CdMg₃Te₄ in P4̄m2, Vac_Mg, Wyckoff 2f, x = 0.5, y = 0.5, z = 0.25 by r²SCAN+rVV10 with HSE06 band edges → (-/2-) thermodynamic transition level above the valence band edge 1.34 eV, (-/2-) thermodynamic transition level below the conduction band edge 1.43 eV
tungsten dinitride in Fd3̄m, S_N by DD-RSH-CAM (remark: further charges may be stable) → (+/0) thermodynamic transition level above the valence band edge 1.81 eV, (+/0) thermodynamic transition level below the conduction band edge 0.00 eV
HgCuAgSiSe₄ in I4̄, Al_Si, in the growth limit that most favours this defect by r²SCAN with HSE06 band edges → formation energy (E_F = E_g/2) 0.54 eV
bixbyite In2O3 in Ia-3, Mg on In's site, site 24d at 0.28 0 0.25, in the growth that favours it most by r²SCAN with HSE06 band edges → formation energy (E_F = E_g/2) 1.62 eV
barium hexafluoronickelate(IV) in R3̄m by DFT (r2SCAN) → atomic volume 13.5 A^3/atom
ScRh6P4 in P-6, dilute Hf solute by DFT (r2SCAN) (remark: it replaces Sc; with a chemical potential of -2.75 eV for the replaced atom) → impurity solution energy relative to its pure element -1.92 eV
gamma-silicon nitride in Fd3̄m by DFT (r2SCAN) → energy above the ground-state hull 161 meV/atom, cohesive energy per atom 5.86 eV atom⁻¹, density ρ 4.03 g/cm³; vs lab value: density = 3.93 g/cm³ (γ, powder, X-ray density, X-ray diffraction); Si3N4 (hexagonal): cohesive energy = 5.93 eV per atom (atomization energy from thermochemical data at 298 K)
inverse spinel magnesium orthostannate in Imma, Vac_Mg, on the 4c site with fractional coordinates (0.25, 0.25, 0.25) by r²SCAN with HSE06 band edges → no-phonon line energy for electron trapping by the defect in charge state -1 1.77 eV, E_rel (e⁻ capture at q = -1) 1.13 eV, average vibrational quantum for electron capture by a centre of charge -1 58 meV, Huang–Rhys factor S (lower bound, electron capture, q = -1) 19.6, classical barrier for nonradiative electron capture in the -1 charge state 0.09 eV